r2SCAN meta-GGA gives C16 Zr2Ni (I4/mcm) a width of hyperbolic range of 0.00 eV and a mean interband ε2 from 800 to 2500 nm of 65. r2SCAN meta-GGA predicts that YZrRuIr (P4mm, no. 99) has an electrons per atom (filled shells, Y 4d) of 2.1, a band centre from the Fermi level (filled shells, Y 4d) of -2.66 eV, an electrons per atom (filled shells, Zr 4d) of 2.8, a band centre from the Fermi level (filled shells, Zr 4d) of -3.11 eV, an electrons per atom (filled shells, Ru 4d) of 7.4 and a band centre from the Fermi level (filled shells, Ru 4d) of -2.30 eV. r2SCAN+U+rVV10 predicts that C22H34CoN2O20Zn (P-1, no. 2) has an electrons per atom (filled shells, Co 3d) of 7.2, a band centre from the valence band top (filled shells, Co 3d) of -2.02 eV, an electrons per atom (filled shells, C 2p) of 2.6, a band centre from the valence band top (filled shells, C 2p) of -5.13 eV, an electrons per atom (filled shells, O 2p) of 4.9 and a band centre from the valence band top (filled shells, O 2p) of -3.57 eV. r2SCAN meta-GGA predicts that ScTi5 (C2/c, no. 15) has a resistivity times mean free path along worst axis of 31.3 ×10⁻¹⁶ Ω m². r2SCAN meta-GGA predicts that AgScSe2 (Cm, no. 8) has an electrons per atom (filled shells, Ag 4d) of 9.8, a band centre from the valence band top (filled shells, Ag 4d) of -4.22 eV, an electrons per atom (filled shells, Sc 3d) of 1.6, an electrons per atom (filled shells, Se 4p) of 4.8 and a band centre from the valence band top (filled shells, Se 4p) of -3.42 eV. r2SCAN meta-GGA gives ordered Ba0.8Sr0.2O (I4/m, no. 87) an elastic constant (C16) of 2.9 GPa. r2SCAN meta-GGA gives ScZr2Fe3 (P4/mmm, no. 123) a resistivity times mean free path along worst axis of 58.7 ×10⁻¹⁶ Ω m². r2SCAN meta-GGA gives Sr2BiScO6 (Fm-3m, no. 225) a calculated least direct gap with spin-orbit coupling of 2.86 eV. r2SCAN meta-GGA predicts that LaGe3N5 (P2_12_12_1, no. 19) has an electrons per atom (filled shells, Ge 4p) of 1.2, a band centre from the valence band top (filled shells, Ge 4p) of -4.20 eV, an electrons per atom (filled shells, N 2p) of 4.3 and a band centre from the valence band top (filled shells, N 2p) of -2.59 eV. r2SCAN+rVV10 predicts that C3H7O8Yb (P-1, no. 2) has an elastic constant (C24) of -3.4 GPa, an elastic constant (C25) of -1.6 GPa, an elastic constant (C26) of 2.8 GPa, an elastic constant (C34) of -4.3 GPa, an elastic constant (C35) of -6.4 GPa and an elastic constant (C36) of 0.2 GPa. r2SCAN+rVV10 gives BiI2Br (C2/m, no. 12) an electron mass (along b) of 0.29 m_e, an electron mass (at 14° from [101]) of 0.85 m_e and an electron mass (at 16° from [10−1]) of 2.5 m_e. r2SCAN meta-GGA predicts that MoFeNiPt (I-4m2, no. 119) has an absorption of a small sphere in water (400 to 700 nm) of 8.2 μm²/μm³ and an absorption of a small sphere in water (700 to 1350 nm) of 3.2 μm²/μm³. r2SCAN meta-GGA predicts that BiSc4N2S (P-6m2, no. 187) has an electrons per atom (filled shells, N 2p) of 4.2, a band centre from the Fermi level (filled shells, N 2p) of -4.34 eV, an electrons per atom (filled shells, S 3p) of 4.8 and a band centre from the Fermi level (filled shells, S 3p) of -4.78 eV. r2SCAN meta-GGA predicts that IrZn3 (Pmmn, no. 59) has a plasma frequency of 5.20 eV, a rms Fermi velocity of 6.58 ×10⁵ m/s, a resistivity times mean free path of 12.6 ×10⁻¹⁶ Ω m², a lowest plasma frequency of 4.28 eV, a highest plasma frequency of 6.34 eV and a resistivity times mean free path along best axis of 8.98 ×10⁻¹⁶ Ω m². r2SCAN shifted to the HSE06 gap gives LaGaOS2 (Pca2_1, no. 29) a refractive index at long wavelengths of 2.30, an electronic permittivity of 5.30, a refractive index at 589 nm of 2.39, a birefringence at long wavelengths of 0.121, a birefringence at 589 nm of 0.145 and a Abbe number of 20. r2SCAN+rVV10 gives LaAuTe (P4/nmm, no. 129) a field gradient Vzz (La) of 0.85 ×10²¹ V/m², a field gradient's asymmetry (La) of 0.00, a quadrupole coupling size (La) of 4.23 MHz, a highest NQR line (La) of 0.907 MHz, a field gradient Vzz (Te) of -1.58 ×10²¹ V/m² and a field gradient's asymmetry (Te) of 0.00. r2SCAN+rVV10 gives Na2Cd3Br8 (C2/m) an electron density of states mass of 0.33 m_e, an effective density of conduction states at 300 K of 4.7e+18 per cm³, a distance to the next conduction band of 1.15 eV, a hole mass of 2.8 m_e, a hole density of states mass of 4.3 m_e and an effective density of valence states at 300 K of 2.3e+20 per cm³. r2SCAN meta-GGA predicts that Nb2FeB2 (Cmmm, no. 65) has an absorption of a small sphere in water (400 to 700 nm) of 11 μm²/μm³ and an absorption of a small sphere in water (700 to 1350 nm) of 4.9 μm²/μm³. r2SCAN meta-GGA gives GdRu2SiC (Cmcm, no. 63) a field gradient Vzz (Gd) of -2.85 ×10²¹ V/m², a field gradient's asymmetry (Gd) of 0.22, a quadrupole coupling size (Gd) of 87.4 MHz, a highest NQR line (Gd) of 44.1 MHz, a field gradient Vzz (Ru) of -8.12 ×10²¹ V/m² and a field gradient's asymmetry (Ru) of 0.48. r2SCAN meta-GGA predicts that the 193Ir Mössbauer spectrum of Fe5NiIr4 (P4/mmm, no. 123) has a mean isomer shift against Ir metal of 0.41 mm/s. r2SCAN meta-GGA predicts that Sc3Cu2 (P4/mbm, no. 127) has a formation energy of -0.16 eV/atom. r2SCAN meta-GGA gives Mg4As2O (I4/mmm) an electron mass (in the ab plane) of 0.35 m_e and an electron mass (along c) of 0.25 m_e. r2SCAN+rVV10 gives BaCuSb (I41md) an electrons per atom (filled shells, Sb 5p) of 4.6 and a band centre from the valence band top (filled shells, Sb 5p) of -2.07 eV. r2SCAN meta-GGA gives Cu4Al3 (R-3, no. 148) a states at the Fermi level of 0.15 per eV per atom.